Within HSE06, a bromine dopant on a selenium site in Sc5SeS4 in R-3m (1 in 4) is found to have a density of states within about 0.4 eV of the Fermi level of 0.426 states/eV per atom. Al2C in P63/mmc was studied in PBEsol, where its density of states within about 0.4 eV of the Fermi level equals 0.059 states/eV per atom. Zn2Si33C35 in P1 (close pair) was studied in r2SCAN+rVV10 (remark: doubtful: it includes the strain energy of another functional's geometry), where its interaction energy of the pair (negative for attraction) equals -0.517 eV. The (110) surface of Nb2Ti in I4/mmm (11.5 Å film) was studied in r2SCAN+SOC, where its surface energy equals 2.06 J/m².